crystal & system & theory & remark & result \\
\hline
m-zirconia & Y–vacancy complex (Y$_\text{Zr}$–V$_\text{O}$), charge 0, spin 1/2, on the O site with 3 Zr at a mean 2.09 Å, about C1 symmetry, nucleus: Y with 6 O at 2.16 to 2.29 Å, part of the defect, 4.08 Å from the atom with the most spin & PBEsol on HSE06 geometries & - & net spin on the atom (in its Voronoi cell) 0.142 electrons \\
amorphous In-Ga-Zn-O (In:Ga:Zn = 2:3:1) & Ga atom (bonded to 5 O; 3.81 Å from the defect) at interstitial H (charge -1; as H on metal; nearest metals In at 1.7 Å, Zn at 2.7 Å, Zn at 2.9 Å, Ga at 3.3 Å and Ga at 3.8 Å) & r²SCAN & not checked against measurements; a learned potential made the glass; usually not the lowest form at this charge; includes a lasting rearrangement of the glass; without the cell's charged background, about 0.2 eV higher per unit of positive charge; with the core hole its sign may differ & initial-state Ga 1s binding-energy shift (relative to its element's mean in the defect-free film) -0.51 eV; initial-state Ga 1s binding-energy shift (relative to the same atom without the defect) -0.05 eV \\
Si (silicon) & Zn–Co complex (Zn$_\text{Si}$–Co$_\text{i}$), charge -1, spin 1, about C3v symmetry, nucleus: Si with 4 Si at 2.35 to 2.36 Å, 4.6 Å from the atom with the most spin, mean of 3 alike & PBEsol on HSE06 geometries & - & net spin on the atom (in its Voronoi cell) 0.006 electrons \\
second transition state in the aqueous cleavage of the Si-Si bond of Si(OH)F-Si on an edge of a ten-atom cage cut from silicon and capped with H, as on a (100) face (a cluster model of silicon) by water (helped by NH3) & 3 further explicit waters, etchant at 1 mol/L, associative path; at this point: Si-Si breaks & B3LYP-D4/C-PCM & - & Si-Si distance (bond to the leaving group) 2.997 Å; magnitude of the imaginary frequency 73 cm-1 \\
reaction Hf(N(CH3)2)3(NH3)* → Hf(HN(CH3)2)(N(CH3)2)2(NH2)* on Hf/N-terminated HfN(100) & - & r²SCAN+rVV10//rev-vdW-DF2 & the same calculation in rev-vdW-DF2 missed its lab check & activation barrier from the adsorbed reactant 0.94 eV \\
amorphous In-Ga-Zn oxide (In:Ga:Zn = 1:3:6) & In atom (neighbours O at 2.06, 2.09, 2.14, 2.16 and 2.33 Å; nearest metal In at 3.23 Å; 7.03 Å from the defect) at an O vacancy holding one H (charge 0; as H on metal; the missing O was bonded to 2 Ga and 1 Zn; nearest metals Ga at 1.7 Å, Zn at 2.0 Å, Ga at 2.3 Å, Zn at 3.2 Å and Ga at 3.3 Å) & r²SCAN & not checked against measurements; a learned potential made the glass; this method's Ga and In couplings were 30 to 70% too small in two measured radicals; the isotropic part lacks core polarization; this form is never the stable one in HSE06 & isotropic ¹¹⁵In hyperfine coupling 78.3 MHz; principal ¹¹⁵In hyperfine value (smallest in size) 75.9 MHz; principal ¹¹⁵In hyperfine value (middle in size) 76.1 MHz; principal ¹¹⁵In hyperfine value (largest in size) 82.8 MHz \\
Si–O cleavage reaction SiF$_{3}$–OGa(OH)$_{2}$(H$_{2}$O) + F⁻ in water (gallium silicate cluster model) & 1 M etchant, 3 more waters treated explicitly, associative channel, distinct from the lowest-lying path found & LC-ωPBE-D3(BJ)/SMD//B3LYP-D4 & this method missed its lab check; the metal has fewer neighbors than in many solids, so may react far more easily than its film; the metal may hold too few waters; forms with a further bridge, which can be much lower, were left out & Gibbs energy barrier at 25 °C (largest rise from the reactants or any minimum reached first) 38.9 kJ/mol \\
monoclinic hafnium oxide & Sn–O complex (Sn$_\text{Hf}$–O$_\text{i}$), charge -1, spin 1/2, about C1 symmetry, nucleus: Sn with 7 O at 2.03 to 2.29 Å, part of the defect, 3.62 Å from the atom with the most spin & HSE & this charge is never the stable one; the isotropic part lacks core polarization & isotropic ¹¹⁹Sn hyperfine coupling a 1.66 MHz; axial ¹¹⁹Sn hyperfine coupling b (A∥ = a + 2b) -0.51 MHz \\
(10$\bar{1}$4)-oriented FeCl$_{2}$ surface & reaction Fe(CH3CN)2* + 2 Cl* → Fe vacancy + FeCl2(CH3CN)2(g) at a top Fe atom (originally bonded to 5 Cl), 1.50 nm^2 surface supercell & RPBE//r²SCAN+rVV10 & not checked against measurements; includes a rearrangement of the surface; its electronic state is in doubt; the vacancy's form may be peculiar to r2SCAN+rVV10 & desorption energy of the etch product -0.58 eV \\
amorphous SiO$_{2}$ with an areal fluorine density of 4.1 atoms/nm² & etch step (*O)SiF3 + ClF3(g) → *OClF2 + SiF4(g) (ClF3 breaking the last Si-O back bond; once the site has reacted with 2 HF), initial coordination shell of the reacting Si: 3 F at 1.56, 1.57 and 1.57 Å plus 1 O at 1.60 Å, scissile bond 1.60 Å, supercell area 1.45 nm² & r²SCAN+rVV10 & one edge is a state of the slab's back; one patch of a glass that a learned potential made; one site of one small amorphous model; the surface is metastable, as it has a lower form & highest occupied level of the slab (before the step, relative to vacuum) -8.70 eV; lowest unoccupied level of the slab (before the step, relative to vacuum) -2.14 eV; highest occupied level of the slab (after the step, with any gaseous product gone, relative to vacuum) -7.90 eV \\
reaction Mo((CH3)3CN)2Cl2* + Al* → Mo((CH3)3CN)2Cl* + AlCl* on Mo(110) precovered with 14.3 Al per nm² & cell cross-section 1.75 nm^2 & rev-vdW-DF2 & - & Mo-Cl distance in the transition state (breaking bond) 2.89 Å; Cl-Al distance in the transition state (forming bond) 2.36 Å; magnitude of the transition state's imaginary frequency (rigid slab) 81 cm-1; zero-point correction to the forward barrier -0.03 eV \\
clean α-Al$_{2}$O$_{3}$(0001) surface & F atom (bonded to Al of the surface) of intact adsorbed SF4, surface concentration Γ = 0.73 nm⁻² & r²SCAN ΔSCF on r²SCAN+rVV10 geometries & not checked against measurements; partly dissociated, with a bond stretched by over 18%; at best metastable, as a reacted form is lower; less sure, as electrons probably drifted into a level that the hole pulls down & core-level F 1s binding-energy shift (relative to F bonded to S in gaseous SF4, 1.66 Å from its heavy neighbour) -1.96 eV; final-state (screening) part of the F 1s shift (relative to F bonded to S in gaseous SF4, 1.66 Å from its heavy neighbour) -1.66 eV \\